Computed values

* cubic Y2O3 (space group Ia-3), N on O's site, charge +3, spin 1, about C1 symmetry, nucleus: Y with 5 O at 2.12 to 2.28 Å and 1 N at 2.68 Å, 2.68 Å from the atom with the most spin: r2SCAN on HSE06 geometries (remark: this charge is never the stable one; the isotropic part lacks core polarization) isotropic hyperfine constant a of yttrium-89 -1.72 MHz, anisotropic ⁸⁹Y hyperfine parameter b (A∥ = a + 2b) -1.18 MHz
* alpha-quartz SiO2 (space group #154), substitutional yttrium impurity at the silicon site, charge +1, spin 1, about C1 symmetry, nucleus: Y with 7 O at 1.99 to 2.74 Å, part of the defect, 3.24 Å from the atom with the most spin: DD-PBE0 on HSE06 geometries (remark: a lower, rearranged state exists; the isotropic part lacks core polarization) isotropic hyperfine constant a of yttrium-89 3.33 MHz, anisotropic ⁸⁹Y hyperfine parameter b (A∥ = a + 2b) -0.09 MHz
* diamond cubic Si (space group Fd-3m), Y on Si's site, charge 0, spin 1/2, about C1 symmetry, nucleus: Y with 6 Si at 2.70 to 3.31 Å, part of the defect, 2.8 Å from the atom with the most spin: r2SCAN on HSE06 geometries (remark: sensitive to the k-mesh; the isotropic part lacks core polarization) isotropic hyperfine constant a of yttrium-89 -6.27 MHz, anisotropic ⁸⁹Y hyperfine parameter b (A∥ = a + 2b) -5.86 MHz